First-principles data

1. La-Ta-Sn compound LaTa2Sn2 (I4/mmm, No. 139), with the lattice vectors of LaTa2Ge2: DFT-r2SCAN mean distance to the nearest neighbour 2.758 Å, mean distance from the Sn site to its 5 nearest neighbours 2.684 Å
2. indium aluminum nitride InAl5N6 (P3m1, No. 156), under biaxial strain of -3% in the (0001) plane, other dimensions fixed: DFT-r2SCAN mean distance to the nearest neighbour 1.875 Å, shortest distance from In to its first shell of neighbours 2.036 Å, longest distance from In to its first shell of neighbours 2.155 Å